Computed values

Compound  Case  Method  Remark  Intensity-weighted band centre (harmonic) [cm^-1]  ν̃_harm with H replaced by ²H [cm^-1]
bare monoclinic HfO2(-111)  band of the umbrella of CH3 bonded to Si (2 modes per cell) at the reacting site after the step SiMe2(NMe2)2 → SiMe2(NMe2)* + NMe2*, 1.3 nm² cell  r²SCAN+rVV10  such values missed their lab check in r2SCAN+rVV10; the product may have lower forms  1274  1015